r2SCAN gives the (100) facet of Ag-Au-In compound Ag2Au2In (space group C2/m, #12) a surface energy of 0.8 J/m2.
r2SCAN predicts that the La-Pd-Ga compound LaPd2Ga2 (space group P4/nmm, #129) has a density of 8.32 g/cm³, an energy above competing phases of -12 meV/atom, a cohesive energy of 4.43 eV/atom and a states at Fermi level of 0.65 per eV per atom.
r2SCAN gives niobium telluride (Nb5Te4) (space group I4/m, #87) a formation energy of -0.4 eV/atom.
r2SCAN gives the NiAs-type scandium monotelluride(10-12) surface (space group P6_3/mmc, #194) a surface energy of 0.7 J/m2.